Computed values

When the scandium indium chromium oxide ScIn2CrO6 (R3) is calculated with AM05, the magnetic moment per atom is 0.30 Bohr magnetons per atom. When a (0001)-oriented C40 NbSi2 surface (P6222) (8.8 Å film) is calculated with r²SCAN, the surface energy σ is 2.38 J/m^2. We ran GGA-PBEsol on SrCu2Al3 (P6/mmm) and found that its calculated bandgap is 0.00 eV. When V substituting for Hf in HfPtZn (P-62m) (16.7% V) is calculated with GGA-PBEsol, the density of states N(E) averaged over approximately EF ± 0.4 eV is 0.594 states/eV per atom, the degree of spin polarisation around EF is 2.09 %, the total magnetization of the cell is 1.859 μ_B and the largest local magnetic moment (spin contribution) is 1.566 μ_B. We ran HSE on Pb4Na2Rb2Sb3As (Cm) and found that its hole effective mass mh* harmonically averaged over directions is 0.372 m_e and its mixing energy relative to RbNaPb2As2 and RbNaPb2Sb2 in the P3m1 structure is 3.370 meV atom⁻¹. We ran HSE on a neutral O vacancy (4-fold site) in KBO2 (R-3c) (48-atom cell) and found that its calculated largest spacing between adjacent energy levels near the Fermi level is 4.704 eV and its calculated ε(lowest unoccupied) − ε(highest occupied) is 4.704 eV. When a neutral potassium interstitial in rubidium potassium lead iodide RbKPb2I6 (R3) (30-atom cell, from the pure elements) is calculated with GGA-PBEsol, the formation energy E_f is -0.71 eV. We ran HSE on the Zn-Al compound ZnAl5 (P2/m) and found that its calculated bandgap is 0.00 eV.